Simulation summary

Calculations on AlH(CH$_{3}$) adsorbed on the Al/Co termination of CoAl(110) with rev-vdW-DF2 yield a shortest Al–Co bond length between adsorbate and surface of 2.33 Å, a shortest Al-Al bond length at the adsorbate/surface interface of 2.80 Å, a shortest H–Co bond length between adsorbate and surface of 1.53 Å, a d_Al–C of the adsorbed species of 1.95 Å, a d_C–H of the adsorbed species of 1.10 Å and a d_Al–H of the adsorbed species of 1.99 Å.
Calculations on F on O's site in amorphous In-Ga-Zn oxide (In:Ga:Zn = 1:2:1) (at an O site originally bonded to Zn at 1.93 Å, Zn at 1.94 Å, Zn at 2.01 Å, Ga at 2.02 Å) with DD-PBE0 (remark: a learned potential made the glass; not checked against measurements; one site in one model) yield a transition level ε(+1/-1) measured down from the CBM of -0.32 eV.
Calculations on the Al adatom on Al/Mo-terminated A15 Mo3Al(100) (ideal cut, lowest-energy termination) with RPBE + transition-state theory with r2SCAN vibrations (remark: the same calculation in r2SCAN missed its lab check on pure metals' adatoms; this ideal face wouldn't be stable in equilibrium) yield a log10 D$_{fast}$ (defect diffusivity in cm²/s along the faster of two orthogonal surface axes, 300 °C) of -10.8.
With r2SCAN with semicore states, we obtain for an O atom (bonded to 3 Ga at 1.87 to 2.04 Å) in In-Ga-Zn oxide (amorphous, 1:3:2 metal atomic ratio) (defect-free, quenched sample 2) (remark: such values missed their lab check; a learned potential made the glass) a C_Q(¹⁷O) of 4.53 MHz.